compound & space group & theory & wavenumber of the lowest-lying optical phonon at the Brillouin zone centre (negative if imaginary) [1/cm] \\
\hline
AlAu3BiSb & P21/m & MACE-MPA-0 (machine-learned potential) & 17.06 \\
C5Si5Sn2Ti2 & R3m & MACE-MPA-0 (machine-learned potential) & -39.89 \\